DFT results

DFT-r2SCAN gives SrMg₂PtIn (space group I4mm) a mean Bader basin volume (Sr) of 20.3 Å³, a mean Bader basin volume (Mg) of 8.4 Å³, a mean Bader basin volume (Pt) of 43.4 Å³ and a mean Bader basin volume (In) of 43.2 Å³. DFT-r2SCAN gives RbAu5 (space group P6/mmm) a mean Bader basin volume (Rb) of 23.0 Å³ and a mean Bader basin volume (Au) of 21.8 Å³.